With AM05, we obtain for SrRuPb2O6 [P21/c, monoclinic] a DOS within ~0.4 eV of E_F of 0.412 states/eV per atom, a spin polarisation near the Fermi level of 9.09 % and a maximum spin magnetic moment on a single atom of 1.020 Bohr magnetons.